Q: What does r²SCAN+U and HSE06 give for tetragonal magnesium manganese vanadium fluoride (MgMnVF$_6$) (P4$_2$nm)?
A: The elastic constant (C11) is 122 GPa, the elastic constant (C12) is 97.3 GPa, the elastic constant (C13) is 77.2 GPa, the elastic constant (C33) is 180 GPa, the elastic constant (C44) is 34.2 GPa and the elastic constant (C66) is 89.1 GPa.

Task: estimate the r²SCAN+U and HSE06 result for monoclinic VSiO$_3$ (C2/c).
Answer: strongest infrared line 915 cm-1, strongest infrared line's intensity 611 km/mol, total infrared intensity 3449 km/mol and highest polar longitudinal frequency 1130 cm-1